First-principles data

* Sr3Ag2Bi4 [C2/m]: r²SCAN+rVV10 Im ε_inter at ħω = 3 eV 14, Im ε_inter at ħω = 5 eV 6.4
* La₂CuAl₃ [P6₃/mmc]: DFT (r2SCAN) Im ε_inter at ħω = 3 eV 14, Im ε_inter at ħω = 5 eV 7.6